Compound	Space group	System	Method	Result
trigonal As2Ge6In2Sr	P-3m1	(10-11)-oriented surface	r²SCAN	work function 4.51 eV
Ta2MoO7	Cm	-	r²SCAN+U+rVV10	formation energy -2.75 eV/atom
cubic Ca2O7Ru2	Fd-3m	-	r²SCAN, by a search for non-collinear orders	net moment with spins free to turn 0.00 μB per formula unit
Y2IrGe	P21/m	-	r²SCAN	volume 22.4 Å³/atom
orthorhombic InLa2NiO6	Pmc21	-	r²SCAN+U	density 7.05 g/cm³; energy above competing phases 30 meV/atom; states at Fermi level 0.06 per eV per atom
FeSi2P6	P1	no spin	r²SCAN+rVV10	density 3.50 g/cm³; cohesive energy 4.14 eV/atom
MnCoAs	P4/nmm	-	r²SCAN	shear modulus 57 GPa; Young's modulus 147 GPa
tetragonal HfLa4N7NiTi	P42mc	-	PBEsol	magnetic moment 0.00 μB/atom